Calculated properties

gallium monophosphide [P3m1], Ge-for-P substitution, on 1 of 18 sublattice sites
functional: DFT-HSE06
calculated largest energy gap near the Fermi level: 1.468 eV
calculated energy gap between occupied and unoccupied states: 0.000 eV
net μ_spin per cell: 1 Bohr magnetons
max. atomic spin moment ms: 0.123 Bohr magnetons
measured: undoped GaP (phase not stated): band gap = 2.24 eV (indirect, fundamental absorption edge)

ordered PtSi0.75Ge0.25 [Pm]
functional: MACE-MPA-0 (machine-learned potential)
isotropic shear modulus μ (Hill approximation): 60.95 GPa
isotropic Young's modulus in the Voigt–Reuss–Hill (VRH) scheme: 164.5 GPa
maximum zone-centre phonon frequency ω_max of the modelled cell: 364.4 cm-1
mixing enthalpy with respect to Pnma PtSi and Pnma PtGe: 2.990 meV/atom

LaThZn [Ima2]
functional: WC
near-Fermi-level density of states (DOS, window half-width ≈ 0.4 eV): 1.212 states/eV per atom

hafnium trisulphide [P21/m], freestanding sheet, 2L
functional: PBE0@PBE
electron affinity χ: 4.12 eV

indium metal (111) [Im-3m], 6.6-Å-thick slab
functional: DFT-PBEsol
remark: doubtful: it includes the strain energy of another functional's geometry
γ_surf: 0.47 J/m2
measured: In (I4/mmm): mean surface energy = 0.63 J/m² (generally measured just below the melting point)

AgCuAl2O4 [P-6m2], N-for-O substitution (next to 3 Al and 1 Cu), on 1 of 16 sublattice sites
functional: DFT-PBE
substitution energy: 4.61 eV

B2 ScCu [Pm-3m]
functional: PET-MAD-S 1.6 (machine-learned potential)
bulk modulus K: 83 GPa

Mg5ZnO6 [Amm2], Au-for-Mg substitution (site 3 of 5), on 1 of 20 sublattice sites
functional: r²SCAN+D3(BJ)-ATM
net μ_spin per cell: 1 Bohr magnetons
max. atomic spin moment ms: 0.420 Bohr magnetons

ordered HfSe1.5S0.5 [P-3m1]
functional: PBE+D3(BJ)
a: 7.364 Å
unit cell dimension c: 6.029 Å
ρ_calc: 7.342 g/cc
nearest-neighbor distance averaged over all atoms: 2.614 Å
average bond length from S to its 3 closest atoms: 2.546 Å

orthorhombic NaO4Cl (001), 14.2-Å-thick slab
functional: DFT-PBEsol
nearest-neighbor distance averaged over all atoms: 1.610 Å
film thickness t from the outermost nuclear positions: 13.12 Å
minimum atomic pair distance r_min: 1.444 Å

In5P2AsSb2 [P1], neutral As interstitial, 30-atom cell
functional: DFT-r2SCAN
maximum host-atom displacement Δr_max: 1.198 Å

Pt2STe [R3m], sheet, 3 layers
functional: optB88-vdW
remark: doubtful
work function Φ: 4.65 eV